Calculated properties

At the PET-OMat-S (machine-learned potential) level, the La-Pd-Cu compound LaPdCu4 (R3m) (at a pressure of 3 GPa) shows a V/N of 15.8 Å^3/atom.
At the PBE level, the La-Sn-Pb compound LaSnPb2 (P4/mmm) shows an enthalpy of formation of -0.49 eV per atom.
At the PBE level, the Zr-Nb-Fe compound ZrNbFe4 (P-3m1) shows a highest spin magnetic moment among all atomic sites of 1.770 Bohr magnetons.
At the PBE+U level, cobalt silver fluoride (Co5AgF12) (Cmmm) shows a lattice parameter a of 6.755 Å, a lattice parameter b of 6.780 Å and a lattice parameter c of 9.852 Å.
According to PBEsol, the Co-Fe compound CoFe3 (P4/mmm) has a minimum optical phonon frequency ω_min at the Γ point (imaginary modes negative) of 207.3 cm⁻¹.
According to LDA, GeHfCSn (R3m) has an enthalpy of formation of 0.34 eV per atom.
According to LAK, the Mn-Pt-Pd-Ni compound MnPtPdNi (Pmmm) has a net spin moment of 1.33 μB per atom.
At the PET-OMAD-S (machine-learned potential) level, ordered In0.75Ga0.25As (P-43m) shows an empirically estimated Vickers hardness of 4.068 GPa, an aggregate compressional wave velocity VP of 4.072 km s⁻¹, a S-wave velocity of the polycrystalline material of 2.208 km s⁻¹ and a θD from elastic constants of 245.1 K.
According to HSE06, a 2D slab of ordered Sn0.75Ge0.25S2 (uniaxially strained by +2% along a shortest lattice vector) has a calculated minimum direct energy gap of 2.071 eV.
At the GW (G0W0@PBE) level, wurtzite boron nitride shows a calculated band gap of 6.72 eV. In the lab, BN (h-BN, P63/mmc) shows a band gap of 6.1 eV.
According to PBEsol, Ta3Si3CGe5 (P3m1) has a V/N of 19.6 Å^3/atom.
According to PBEsol, strontium hafnium niobium oxide (Sr2HfNbO6) (P4/mmm) has a lattice parameter a of 4.056 Å, a lattice parameter c of 8.123 Å, a ρ of 6.742 g cm⁻³ and a mean nearest-neighbour distance of 2.187 Å.
At the PBEsol level, potassium copper selenide (K5CuSe3) (P-62m) shows an enthalpy of formation of -0.83 eV per atom.
According to PBE, yttrium scandium aluminum nitride (YScAl2N4) (Pmm2) (under biaxial strain of -2% in the (001) plane) has a lattice parameter a of 3.018 Å, a lattice parameter b of 4.500 Å, a lattice parameter c of 6.247 Å, a ρ of 4.773 g cm⁻³, a mean nearest-neighbour distance of 2.092 Å and a minimum distance from N to its nearest neighbors of 2.011 Å.
According to WC, half-Heusler HfCoBi (F-43m) has a V/N of 19.2 Å^3/atom.
At the MACE-MPA-0 (machine-learned potential) level, AuAgPb2 (Fm-3m) shows a minimum optical phonon frequency ω_min at the Γ point (imaginary modes negative) of 43.82 cm⁻¹.